Simulation summary

a mean-field microkinetic model on rev-vdW-DF2 (worse than guessing on published processes) predicts that two-step thermal ALD of TiSi2 on Si/Ti-terminated C54-TiSi2(131) (axes a < b < c) (Ti(N(CH3)2)4 pulse, then SiH4 pulse) (doses: 10 Pa for 2 s then 100 Pa for 10 s, with 5 s purges) (remark: this model missed its lab check; the model has no sink for the precursor's carbon, so any that stays limits growth; saturation is unsure, as dense layers rebuild the surface; no growth of TiSi2, with solid SiC favoured; that may be false, as this functional puts deposition too far uphill) has a net per-cycle Si growth at 100 °C of 0.00 atoms/nm², a net per-cycle Ti growth at 100 °C of 0.00 atoms/nm², a net per-cycle Si growth at 400 °C of 0.00 atoms/nm² and a net per-cycle Ti growth at 400 °C of 0.00 atoms/nm².